Simulation summary

Within r2SCAN meta-GGA, orthorhombic Ba1 Ni1 Np1 S3 in Cmcm is found to have a root-mean-square displacement of Ba along one axis at 0 K of 0.041 angstrom, a root-mean-square displacement of Ni along one axis at 0 K of 0.049 angstrom, a root-mean-square displacement of Np along one axis at 0 K of 0.029 angstrom and a root-mean-square displacement of S along one axis at 0 K of 0.050 angstrom.